Computed values

Compound; Symmetry; System; Theory; Remark; WF [eV]
Ni₇Si₃(100) surface; C2/m, monoclinic; t_film = 17.9 Å; BEEF-vdW; -; 4.95
VRu; -; (110) film, about 8 Å thick; DFT-LDA; -; 4.95
MnFe₂PdNi₂; -; film with its surfaces parallel to the (110) planes, about 7 Å thick, orientation given in the ordered crystal's axes, with platinum in place of the outermost manganese; DFT (PBEsol); -; 4.85
Th2NSbO; I-4m2; (100) surface, 12.0 Å film; DFT-LDA; -; 3.28
Zr₄C₂TeSe(112̄0) surface; P6̄m2, hexagonal; t_film = 5.2 Å; hybrid DFT (HSE06); -; 3.67
Zr2Zn3; P4/mbm; (100) surface, 9.7 Å film; DFT (PBEsol); -; 3.51
Ti₃FeIr₂(101) surface; P4/mmm, tetragonal; t_film = 5.6 Å; DFT (PBEsol); -; 3.89
Ti₅NbRu₆(001) surface; Immm, orthorhombic; t_film = 6.5 Å; DFT (r2SCAN); -; 4.60
Sr₂MnO₃F(100) surface; P4/nmm, tetragonal; t_film = 5.7 Å; optB88-vdW; not the ground state; 2.32
Y₅Ru₄Ni(110) surface; P4/mmm, tetragonal; t_film = 9.5 Å; DFT (r2SCAN); -; 3.56
Mg3Pd3Ga2; Cmcm; (001) surface, 6.5 Å film; DFT (PBEsol); -; 4.35
TaIr₅(010) surface; Cmmm, orthorhombic; t_film = 11.6 Å; hybrid DFT (HSE06); -; 5.01